First-principles data

Compound, Symmetry, Case, Method, Result
AgAuO₂, C2/m, -, "an optimally tuned hybrid (PBE-based, with a spin-orbit correction)", "calculated excess of the least direct gap over the band gap, by the optimally tuned hybrid 0.19 eV"
AgScSe₂, P2₁2₁2₁, -, HSE06 hybrid DFT, net moment 0.0 μB per atom
K₃NaS₂O₆, P3̄m1, temperature: 300, "Boltzmann equation in PET-MAD, on a structure that the potential relaxed and DFT didn't", share of the lattice thermal conductivity that is tunnelling between modes at 300 K by the Boltzmann equation in a learned potential 23.19 %; share of the heat-carrying phonons' scattering that is by four-phonon collisions at 300 K by the Boltzmann equation in a learned potential 29.9 %; free path beyond which half of the heat is carried at 300 K by the Boltzmann equation in a learned potential 7.3 nm; lattice thermal conductivity along a at 300 K by the Boltzmann equation in a learned potential 1.36 W/(m K); lattice thermal conductivity along b at 300 K by the Boltzmann equation in a learned potential 1.36 W/(m K); lattice thermal conductivity along c at 300 K by the Boltzmann equation in a learned potential 0.92 W/(m K)
ZrTiInN, P6₃mc, temperature: 300, Boltzmann equation in the hybrid HSE06, "mean width of the phonons, as a share of their frequency, at 300 K by the Boltzmann equation in HSE06 0.67 %; share of the lattice thermal conductivity that is tunnelling between modes at 300 K by the Boltzmann equation in HSE06 0.22 %"